{"formula": "NaCuInS3", "sg": "Imm2", "xc": "WC", "electronic DOS in a window of about ±0.2 eV centered on the Fermi energy [states/eV per atom]": 0.430}
{"formula": "TiNbRu2", "sg": "P4/mmm", "case": "[110] axis strained uniaxially by -2.25%", "xc": "DFT (PBEsol)", "electronic DOS in a window of about ±0.2 eV centered on the Fermi energy [states/eV per atom]": 0.785, "average band velocity magnitude at EF [10⁵ m/s]": 3.640, "total energy per atom referenced to zero strain [meV atom⁻¹]": 5.832, "σ (uniaxial, tension positive) [GPa]": -5.088}
{"formula": "Mg3Al2N4", "sg": "C2/c", "xc": "DFT (PBE)", "remark": "doubtful", "orientationally averaged effective hole mass (harmonic average) [m_0]": 0.742}
{"formula": "D022 niobium trialuminide", "xc": "LAK", "electronic DOS in a window of about ±0.2 eV centered on the Fermi energy [states/eV per atom]": 0.109}